We ran DFT-LDA on a nanosheet of W4Te5Se3 and found that its nearest-neighbor distance averaged over all atoms is 2.606 Å, its vertical distance between the top and bottom atoms is 4.210 Å, its lattice constant a is 6.706 Å, its b-axis length is 6.953 Å, its mean interatomic distance between tellurium and its 3 nearest neighbouring atoms is 2.750 Å and its mean interatomic distance between selenium and its 3 nearest neighbouring atoms is 2.542 Å.
When a Cd5SSe2Te2(11-20) slab (No. 160) (thickness t = 8.9 Å) is calculated with DFT (PBE), the nearest-neighbor distance averaged over all atoms is 2.656 Å, the film thickness measured between the outermost atomic centers is 7.700 Å and the shortest interatomic distance is 2.504 Å.
When the (110) surface of VGeSi (F222) (6.1 Å film) is calculated with DFT (PBE), the nearest-neighbor distance averaged over all atoms is 2.451 Å, the film thickness measured between the outermost atomic centers is 5.886 Å and the shortest interatomic distance is 2.427 Å.
When an AuAg3(0001) slab (No. 194) (thickness t = 9.6 Å) is calculated with DFT (PBE), the nearest-neighbor distance averaged over all atoms is 2.919 Å, the film thickness measured between the outermost atomic centers is 7.174 Å and the shortest interatomic distance is 2.915 Å.
When a Li2LuIn(110) slab (No. 225) (thickness t = 7.2 Å) is calculated with DFT (PBE), the nearest-neighbor distance averaged over all atoms is 2.860 Å, the film thickness measured between the outermost atomic centers is 5.658 Å and the shortest interatomic distance is 2.816 Å.
When a nanosheet of SnPtSe3S is calculated with DFT (PBEsol), the nearest-neighbor distance averaged over all atoms is 2.491 Å, the vertical distance between the top and bottom atoms is 3.054 Å, the lattice constant a is 7.414 Å, the b-axis length is 12.80 Å, the mean interatomic distance between sulfur and its 3 nearest neighbouring atoms is 2.456 Å and the mean interatomic distance between selenium and its 3 nearest neighbouring atoms is 2.608 Å.
When the (111) surface of vacancy-ordered double perovskite Rb2WCl6 (Fm-3m) (17.0 Å film) is calculated with DFT (PBEsol), the nearest-neighbor distance averaged over all atoms is 2.601 Å, the film thickness measured between the outermost atomic centers is 14.13 Å and the shortest interatomic distance is 2.360 Å.
We ran DFT (PBEsol) on a Ga3AlP3As(11-20) slab (No. 160) (thickness t = 3.9 Å) and found that its nearest-neighbor distance averaged over all atoms is 2.304 Å, its film thickness measured between the outermost atomic centers is 2.660 Å and its shortest interatomic distance is 2.281 Å.